[DFT (r2SCAN)] Ni6Co6CeB6 [R-3m, No. 166]: density = 7.96 g/cc, formation energy with respect to competing phases = 18 meV/atom, atomisation energy per atom = 5.43 eV atom⁻¹, Fermi-level density of states = 0.79 per eV per atom